Calculated properties

Within r2SCAN+U+rVV10 shifted to the HSE06 gap, C10H26Co3N4O20P4 (P-1) is found to have a refractive index at 589 nm (at 44° from c) of 1.63, a refractive index at 589 nm (at 42° from a) of 1.71 and a refractive index at 589 nm (at 42° from b) of 1.74.
N2SeS2O2 (C2/c) was studied in r2SCAN+rVV10 shifted to the HSE06 gap, where its refractive index at 589 nm (at 29° from c) equals 1.78, its refractive index at 589 nm (along b) equals 2.05 and its refractive index at 589 nm (at 21° from a) equals 3.55.
Ba4AsPCl2 (P2/m) was studied in r2SCAN+rVV10 shifted to the HSE06 gap, where its refractive index at 589 nm (along b) equals 2.68, its refractive index at 589 nm (along a) equals 2.68 and its refractive index at 589 nm (perpendicular to the ab plane) equals 2.70.
TeSO4 (C2/c) was studied in r2SCAN+rVV10 shifted to the HSE06 gap, where its refractive index at 589 nm (along b) equals 1.67, its refractive index at 589 nm (at 15° from a) equals 1.85 and its refractive index at 589 nm (at 39° from c) equals 2.00.
Within r2SCAN shifted to the HSE06 gap, Ge3SiO8 (P3221) is found to have a refractive index at 589 nm (across c) of 1.65 and a refractive index at 589 nm (along c) of 1.66.
KInBrCl (P4mm) was studied in r2SCAN+rVV10 shifted to the HSE06 gap, where its refractive index at 589 nm (across c) equals 2.52 and its refractive index at 589 nm (along c) equals 2.11.
Rb2FeTe2 (Ibam) was studied in r2SCAN+rVV10 shifted to the HSE06 gap, where its refractive index at 589 nm (along a) equals 2.18, its refractive index at 589 nm (along b) equals 2.20 and its refractive index at 589 nm (along c) equals 3.48.
α-BiBr (C2/m) was studied in r2SCAN+rVV10 shifted to the HSE06 gap, where its refractive index at 589 nm (at 6° from a) equals 2.99, its refractive index at 589 nm (along b) equals 3.31 and its refractive index at 589 nm (nearly perpendicular to the ab plane) equals 3.50.